DFT results

| Crystal | Symmetry | Functional | Remark | Result |
|---|---|---|---|---|
| As7 Ge4 In1 Rb2 | Cm | Boltzmann equation in r2SCAN+rVV10 | without scattering by electrons | ratio of the best direction's lattice thermal conductivity to the worst's at 300 K by the Boltzmann equation in r2SCAN 8.60; lattice thermal conductivity in its worst direction at 300 K by the Boltzmann equation in r2SCAN 0.38 W/(m K); mean lattice thermal conductivity in r2SCAN with dispersion forces at 300 K 1.53 W/(m K) |
| wurtz-stannite Ag2CdGeS4 | - | r2SCAN | - | electronic permittivity by r2SCAN 6.29 |
| gallium telluride (GaTe) | R3m | r2SCAN+D4 | - | shear modulus 16 GPa; Young's modulus 40 GPa |
| S2 Se2 Si1 Sr2 | Ama2 | r2SCAN+rVV10 | - | density 3.86 g/cm³; energy above competing phases 13 meV/atom; cohesive energy 4.62 eV/atom |
| MgNiSiO4 olivine | - | r2SCAN+U | - | volume 10.2 Å³/atom |
| Hf1 N4 Ti4 | C2/m | Meep, on r2SCAN | - | wire-grid extinction ratio at 365 nm 15.1 dB; wire-grid transmittance at 365 nm 59 % |
| Ge1 Se3 Si1 | P2_1/c | r2SCAN+D4 | - | shear modulus 14 GPa; Young's modulus 34 GPa |
| stannite-type copper magnesium tin selenide | - | Meep, on r2SCAN with the gap of HSE06 | - | wire-grid extinction ratio at 248 nm 41.9 dB; wire-grid transmittance at 248 nm 43 % |
| As1 Au1 S1 | Pca2_1 | HSE06 | - | theoretical least direct gap 1.18 eV; theoretical band gap with spin-orbit coupling 0.86 eV |
| As3 Cu2 Gd2 O1 (001) surface | P2_1/m | r2SCAN | - | surface energy 1.23 J/m2 |
| beta-zinc molybdate (010) surface | - | r2SCAN | - | surface energy 0.40 J/m2 |
| Br5 Ca4 Sb1 | C2/m | r2SCAN+rVV10 | - | bulk modulus 23 GPa |
| Ni2 Pd1 Si4 | R-3m | r2SCAN | - | density 5.88 g/cm³; energy above competing phases 23 meV/atom; cohesive energy 5.00 eV/atom; states at Fermi level 0.24 per eV per atom |
| double perovskite LiBa2OsO6 | - | r2SCAN | - | net magnetic moment 0.10 μB/atom |
| Rh2 S3 Sn3 | R-3 | r2SCAN | - | volume 20.9 Å³/atom |
| Al2 Ga1 In1 O6 | C2/c | DD-r2SCANH with spin-orbit coupling | - | excess of the least direct gap over the band gap by DD-r2SCANH 0.00 eV |